Calculated properties

HgCaO2 [R-3m] by HSE06 -> calculated min. direct gap 4.25 eV
NbCuLi2S4 [P31] by HSE06 -> calculated min. direct gap 3.10 eV
BaGeP2S6 [Pc] by HSE06 -> calculated min. direct gap 3.57 eV
Ti2LaNaO6 [R3] by HSE06 -> calculated min. direct gap 3.93 eV